compound	symmetry	case	method	remark	result
NbSi$_{2}$ (niobium disilicide)	P6$_{2}$22	Mo on the Si site, rich limits from the elemental reference phases or the onset of spontaneous vacancy formation, neglecting secondary compound phases	RPBE on r2SCAN geometries	not checked against measurements	Mo impurity formation energy in the Nb-rich limit, referenced to bulk Mo 1.55 eV; Mo impurity formation energy in the Si-rich limit, referenced to bulk Mo 2.34 eV
a single Mn adatom on Ag(110)	-	-	transition-state theory on PBEsol with r2SCAN+rVV10's prefactor	the same calculation in r2SCAN+rVV10 missed its lab check on barriers	surface-diffusion hop rate per path, lowest-barrier direction, 25 °C 7.4e+08 s⁻¹; surface-diffusion hop rate per path, lowest-barrier direction, 100 °C 3.6e+09 s⁻¹; surface-diffusion hop rate per path, lowest-barrier direction, 250 °C 2.1e+10 s⁻¹; surface-diffusion hop rate per path, lowest-barrier direction, 400 °C 5.8e+10 s⁻¹
bare Ru(0001)	-	band of the C-C stretch of CH3 bonded to C (mixed with the skeletal bend at C bonded to two C and O; the 3rd highest in wavenumber of 3 such; 2 modes per cell) at the reacting site after the step Cu(acac)2 → Cu(acac)* + acac*, 1.0 nm² cell	r2SCAN+rVV10	such values missed their lab check in r2SCAN+rVV10; the product may have lower forms	lower end of the band's harmonic frequency range 640 cm^-1; max. harmonic freq. in the band 646 cm^-1
cleavage by aqueous HF of the Si–N bond of SiF$_{2}$-NH in cyclic SiF$_{2}$NH(SiH$_{2}$NH), a cluster model for silicon nitride	-	associative pathway, 3 additional explicit waters, etchant concentration 1 mol/L	PBE0-D3(BJ)/SMD//B3LYP-D4	this method missed its lab check; ωB97M-V's Si-N barriers are far below those from measured etch rates	largest free energy barrier at 25 °C measured from the reactants or any preceding minimum 33.2 kJ/mol; per-bond log10 TST rate (rate in s⁻¹) for 1 M etchant at T = 25 °C 7.0
protonolysis reaction Ta(NH$_{2}$)$_{3}$F$_{2}$(g) + NH$_{3}$(g) → Ta(NH$_{2}$)$_{4}$F(g) + HF(g)	-	-	collision-limit rate theory on ωB97M-V//ωB97X-D3(BJ)	this method missed its lab check on rates; no saddle was found, and the real rate may be far lower	log10 of an upper limit on the rate constant (cm³ molecule⁻¹ s⁻¹) at 100 °C in the high-pressure limit -25.0; log10 of an upper limit on the rate constant (cm³ molecule⁻¹ s⁻¹) at 200 °C in the high-pressure limit -21.7; log10 of an upper limit on the rate constant (cm³ molecule⁻¹ s⁻¹) at 300 °C in the high-pressure limit -19.5; log10 of an upper limit on the rate constant (cm³ molecule⁻¹ s⁻¹) at 400 °C in the high-pressure limit -18.0
C	Fd-3m	Be on C's site next to Mg on C's site, charge -1, spin 1/2, about Cs symmetry, nucleus: Mg with 1 Be at 1.91 Å and 8 C at 1.94 to 2.57 Å, part of the defect, 2.01 Å from the atom with the most spin	r2SCAN on HSE06 geometries	-	²⁵Mg nuclear quadrupole coupling constant 16.8 MHz; ∫(ρ↑ − ρ↓) dV over the atom's Voronoi cell 0.047 electrons
the reaction CH3OH* → CH3* + OH* on Mo(110) precovered with 8.0 O per nm²	-	1.12 nm² cell	RPBE//rev-vdW-DF2	not checked against measurements	reaction energy for separately adsorbed reactants and products -0.88 eV
Al$_{2}$O$_{3}$ (amorphous) on Ga$_{2}$O$_{3}$($\bar{2}$01) (β phase)	-	O atom (bonded to 3 Ga at 1.88 to 1.97 Å; 4.8 Å from the defect's centre; 1.4 Å into the β-Ga2O3 from the interface) at an O vacancy (charge 0; 6.0 Å into the β-Ga2O3 from the interface) in a stack	r2SCAN ΔSCF on HSE06 geometries	atoms' shifts narrowly missed their lab check; one small model of the interface; the glass has partly ordered	ΔBE (O 1s, same atom, with defect minus without) -0.05 eV